Calculated properties

reaction MoH2Cp2* → MoH2(Cp)* + (Cp)* on Mo(110) precovered with 1.1 (Cp) per nm², 1.75 nm² cell / r2SCAN+rVV10//rev-vdW-DF2 (remark: the same calculation in rev-vdW-DF2 missed its lab check on clean surfaces' barriers; the barrier may be far too high, as the path may not begin at the reactant's lowest pose) / energy of the transition state relative to the gas-phase reactant: -4.25 eV
reaction Al(acac)Cl2* → AlCl2* + acac* on Al-terminated θ-CuAl2(001), acac: acetylacetonate / RPBE//rev-vdW-DF2 (remark: DFT didn't follow the whole path) / energy of the transition state relative to the gas-phase reactant: 0.61 eV
C2H6(a) → 2 CH3(a) over the N/Ti-terminated TiN(100) facet / RPBE//rev-vdW-DF2 / energy of the transition state relative to the gas-phase reactant: 3.37 eV
SiBrCl3* → SiBrCl2* + Cl* on Si-terminated TiSi(210) (b < c < a) / RPBE//rev-vdW-DF2 / energy of the transition state relative to the gas-phase reactant: 0.73 eV
reaction Ru(CH2CHCHCH2)(PhEt)* → Ru(CH2CHCHCH)(PhEt)* + H* on Ru(0001) precovered with 0.6 PhEt per nm², 1.59 nm² cell, PhEt: ethylbenzene / RPBE//rev-vdW-DF2 / energy of the transition state relative to the gas-phase reactant: 0.82 eV
the reaction Al(CH3)Br2* → AlBr2* + CH3* on W(110) / r2SCAN+rVV10//rev-vdW-DF2 (remark: the same calculation in rev-vdW-DF2 missed its lab check; only an estimate, as no saddle converged; a reactant or product has no intact minimum) / energy of the transition state relative to the gas-phase reactant: -0.84 eV
HCOOH* dissociation to COOH* + H* on F/Ir(111) with 11.6 F atoms/nm², 1.03 nm² cell / rev-vdW-DF2 (remark: this method missed its lab check on clean surfaces' barriers; any barrier to entering the layer is left out) / energy of the transition state relative to the gas-phase reactant: -0.89 eV
reaction CH4* → CH3* + H* on Al-terminated RuAl(100) precovered with 5.6 CH3 per nm², 1.07 nm² cell / RPBE//rev-vdW-DF2 / energy of the transition state relative to the gas-phase reactant: 2.03 eV / energy of the transition state less that on the clean surface, both relative to the gas: 0.25 eV
surface step SiH3OC(CH3)(CHC(CH3)(O))* → SiH2OC(CH3)(CHC(CH3)(O))* + H* on the Si-terminated CoSi2(111) surface / rev-vdW-DF2 (remark: this method missed its lab check; the saddle is mainly another motion than the bond's breaking) / energy of the transition state relative to the gas-phase reactant: -0.87 eV
reaction HBr* → Br* + H* on Si-terminated C54-TiSi2(111) precovered with 18.4 Si per nm², 1.36 nm² cell / r2SCAN+rVV10//rev-vdW-DF2 (remark: the same calculation in rev-vdW-DF2 missed its lab check on clean surfaces' barriers; the surface itself rearranges; the layer rearranges into a lower form than its reference; the layer is metastable; a lower path, on which other bonds change too, may exist) / energy of the transition state relative to the gas-phase reactant: -0.47 eV
SiI4_ad → SiI3_ad + I_ad on RhSi(011) (MnP-type, Si-terminated, axes b < a < c) / rev-vdW-DF2 (remark: this method missed its lab check; it probably has a faster way to split; a reactant or product has no intact minimum) / energy of the transition state relative to the gas-phase reactant: -1.06 eV
reaction Rh(acac)(cod)* → Rh(cyclo[CH2CH2CHCHCH2CHCHCH])(acac)* + H* on Rh(111), acac: acetylacetonate, cod: 1,5-cyclooctadiene / RPBE//rev-vdW-DF2 / energy of the transition state relative to the gas-phase reactant: 1.56 eV